Computed values

Al$_{3}$Ni in Pnma, 0.2 at.% excess Ni; r2SCAN + dilute-defect thermodynamics (remark: this method missed its lab check on diffusion in compounds; a lower path may exist); apparent activation energy for a-axis diffusion by the Ni vacancy mechanism at 300 °C, vacancy formation plus migration 4.68 eV; total effective activation energy Q$_{a}$ for diffusion parallel to the a axis by the Al antisite/vacancy defect pair at 300 °C, sum of formation and migration terms 7.63 eV; total effective activation energy Q$_{a}$ for diffusion parallel to the a axis by the Ni antisite/vacancy defect pair at 300 °C, sum of formation and migration terms 2.17 eV
alpha-quartz SiO2 in P3221, Al on Si's site next to B on Si's site, charge -1, spin 1/2, about C1 symmetry, nucleus: B with 4 O at 1.43 to 1.53 Å, part of the defect, 1.53 Å from the atom with the most spin; PBEsol on HSE06 geometries (remark: HSE06, which gave the structure, may spread the hole too far); a$_{iso}$(¹¹B) -14.5 MHz; dipolar hyperfine coupling T of ¹¹B (A∥ = a$_{iso}$ + 2T) 2.22 MHz; boron-11 quadrupole coupling constant (QCC) 0.62 MHz; N↑ − N↓ in the atom's Voronoi cell -0.012 electrons
wet-etch step in which aqueous F⁻ breaks the Si-O bond of the SiO$_{2}$ cluster model Si(OH)$_{2}$F-OSi(OH)$_{3}$, 3 further explicit waters, etchant at 1 mol/L, associative path; DLPNO-CCSD(T)/CBS//B3LYP-D4 plus ωB97M-V/SMD solvation (remark: this method missed its lab check); Δ‡G at 25 °C (greatest increase from the reactants or any preceding local minimum) 65.5 kJ/mol; log₁₀(k$_{TST}$/s⁻¹) per bond (25 °C, [etchant] = 1 M) 1.3
gas-phase dissociative electron attachment e⁻ + EtCHO → CH2CHO⁻ + CH3, parent molecule: propanal; B2GP-PLYP-D3(BJ)//ωB97X-D3(BJ) (remark: not checked against measurements); thermochemical threshold E$_{th}$(0 K) 1.67 eV
amorphous Ta2O5 with 4.7 OH per nm², reaction OH* + EtOH → OEt* + H2O (EtOH = ethanol), 1.27 nm² cell; HSE06-D3(BJ)//r2SCAN+rVV10 (remark: not checked against measurements; one patch of a glass that a learned potential made; the slab has a lower form); reaction energy before product desorption, relative to the separated reactants -0.90 eV; ΔE, separated reactants → separated products -0.34 eV; ΔE$_{des}$ (gaseous product) 0.56 eV
TiAl(110) (γ phase, Al termination) with Cl on one top-plane Al site, Miller indices refer to the four-atom cell, Cl relaxes away from the lattice site; r2SCAN+rVV10 on rescaled rev-vdW-DF2 geometries (remark: the same calculation in rev-vdW-DF2 missed its lab check on pure metals; the slab may have a lower magnetic state); ΔE for host + HCl(g) → host with Cl replacing one Al + ½ H$_{2}$(g) + Al(s) -0.35 eV; energy of the impurity at this site relative to the same kind of site 5.5 Å deep (negative means more stable here) -3.02 eV
polar orthorhombic (Pca21) ZrO2 with Be on 6.25% of the cation sites and compensating vacancies on 3.12% of the O sites, stress-free, one quasi-random Zr30Be2O62 cell; r2SCAN+rVV10 (remark: not checked against measurements); orientationally averaged ε$_{∞}$ 4.86
InGaZnO$_{4}$ (amorphous, low density, 4.75 g/cm³), O atom (bonded to 1 In, 1 Ga and 1 Zn; 2.58 Å from the defect) at an O vacancy holding one H (charge -1; as H on metal; the missing O was bonded to 1 In, 1 Ga and 1 Zn; nearest metals In at 1.7 Å, Zn at 1.8 Å, Ga at 2.3 Å, In at 3.7 Å and In at 4.2 Å); HSE06 on r2SCAN geometries (remark: such values missed their lab check; a learned potential made the glass; metals trap two of the electrons, and in HSE06 such forms are almost never as stable as charge +1); oxygen-17 quadrupolar coupling C_Q 6.07 MHz
HfO$_{2}$:Ce (Pca2₁, Ce on 9.38% of cation sites), stress-free, one quasi-random Hf29Ce3O64 cell; HSE06; mean static dielectric constant at fixed strain 22.7; static dielectric tensor component ε$_{11}$ at fixed strain, with 1 along the long axis a 19.7; κ along b (static, fixed strain) 24.2; static relative permittivity ε$_{r}$ along the polar c-axis at constant strain 24.2
isolated slab with 3 metal-atom layers built from bulk P21/c Hf$_{0.5}$Zr$_{0.5}$O$_{2}$ in the (001) orientation, Hf and Zr in alternate planes, bare; r2SCAN on r2SCAN+rVV10 geometries (remark: not checked against measurements); ΔE$_{bulk}$ of the parent phase relative to the m-phase (P21/c) 0.3 meV per cation
amorphous SiOCN containing 11 atomic percent hydrogen (modeled as Si$_{40}$O$_{40}$N$_{18}$C$_{10}$H$_{14}$), reaction Si-C + H2O → Si-OH + H-C of one molecule with one Si-C bond, at one 1.98 Å bond picked for a low transition state, with the attacked Si bonded to 3 O and 1 C, and the leaving C to 2 H and 2 Si at angles of 101°, 102° and 140° to the bond; r2SCAN on r2SCAN+rVV10 geometries (remark: barely checked against measurements; the glass is a bond-switching model; probably about 0.2 eV too low, to judge by coupled cluster on molecules); energy of the activated complex relative to the free gas and the bare glass 0.84 eV; energy barrier relative to the most stable pre-reaction complex at the bond 0.52 eV
reaction Ru(chd)* → Ru* + chd* on Ru(0001) precovered with 1.9 C6H6 per nm², 1.59 nm² cell, chd: 1,3-cyclohexadiene; RPBE//rev-vdW-DF2 (remark: the saddle is mainly another motion than the bond's breaking; the clean surface's cell may differ in width); difference in gas-referenced transition-state energy between the covered and clean surfaces (covered − clean) 2.65 eV